Formula; Symmetry; Case; Functional; Volume [Å³/atom]
Sn4SSeTe2; R-3m; at 6 GPa; hybrid DFT (HSE06); 26.0
TiSiC2; P3m1, trigonal; -3% axial strain in the [0001] direction; PET-MAD-S 1.6 (machine-learned potential); 11.5
Pd5Zn; P-62m, hexagonal; -; DFT (r2SCAN); 14.7
Nb2VSi2; P4/mbm, tetragonal; -; MS-PBEl; 15.0